According to r2SCAN, the gallium–germanium complex (Ga_Al–Ge_Al) in wurtzite AlN (net charge -1 e) (remark: such values missed their lab check, which had only other elements) has an initial-state Al 2p binding-energy shift from the perfect crystal (mean over 3 atoms 4.1 Å from the defect's centre, the higher in value of 2 sorts there) of -0.28 eV, an initial-state Al 2p binding-energy shift from the perfect crystal (one atom 4.6 Å from the defect's centre) of -0.28 eV and an initial-state Al 2p binding-energy shift from the perfect crystal (one atom 5.0 Å from the defect's centre) of -0.62 eV.
According to r2SCAN, the chlorine–zinc complex (Cl_O–Zn_Al) in α-Al₂O₃ (net charge 0 e) (remark: such values missed their lab check, which had only other elements) has an initial-state Al 2p binding-energy shift from the perfect crystal (mean over 2 atoms 2.4 Å from the defect's centre) of 0.06 eV, an initial-state Al 2p binding-energy shift from the perfect crystal (one atom 3.1 Å from the defect's centre) of 0.15 eV, an initial-state Al 2p binding-energy shift from the perfect crystal (one atom 3.4 Å from the defect's centre) of -0.16 eV and an initial-state Al 2p binding-energy shift from the perfect crystal (one atom 3.9 Å from the defect's centre) of -0.19 eV.